Calculated properties

B-doped Σ13 (431)[-111] symmetric tilt grain boundary of bcc Mo, interstitial impurity, 0.99 impurity atoms per nm² | PBEsol + Landauer transport (remark: the same calculation in r2SCAN missed its lab check on pure metals' clean boundaries; may not be converged) | segregation-induced change in GB specific resistance: 0.001 fΩ m² | AR: 0.771 fΩ m² | average probability of electron reflection: 48.6 % | Landauer conductance divided by cross-sectional area: 0.6305 ×10¹⁵ S/m²